CoSc2ZrO6 [Ibca] / r²SCAN+U / V/N: 11.9 Å^3/atom
Zr4V3CrAs4 [P21/m], (102) surface / r2SCAN / surface energy γ: 1.87 J/m²
K12Ga5Ge7H41(210) surface [Pm] / r2SCAN / surface energy γ: 0.13 J/m²
NbNi3P3 [P2_1/m], spin-restricted / r²SCAN+rVV10 / V/N: 12.2 Å^3/atom
CuCrO2 [R-3m] / r²SCAN+U+rVV10 / crystal density: 5.66 g/cc / ΔE vs. competing phases: -59 meV/atom
Mn2Ti5N8 [I4/mmm] / r2SCAN / B0: 241 GPa
TiRu2 [P-1] / r2SCAN / V/N: 14.2 Å^3/atom
Ge3N4 [I-43d] / r2SCAN / crystal density: 5.77 g/cc / ΔE vs. competing phases: 58 meV/atom / cohesive energy per atom: 4.50 eV/atom [experiment: Ge3N4 (phase not stated): density = 5.25 g/cm³ (300 K)]
Mo2Mn3Ge [P6_3/mmc] / r2SCAN / B0: 173 GPa
Fe4CoB3(101) surface [I4/mcm] / PBEsol / surface energy γ: 3.09 J/m²
TaN [C2/m], spin-restricted / r2SCAN / ΔEf: -1.22 eV/atom [experiment: TaN (phase not stated): formation enthalpy = -243.3 kJ/mol, or -1.261 eV/atom (298 K)]
Be3WMo2N6 [Cm] / AFQMC on cohesion (with the RPA's size correction) / cohesive energy from auxiliary-field quantum Monte Carlo: 5.85 eV/atom / proportion of the cohesion energy arising from correlation effects: 58 %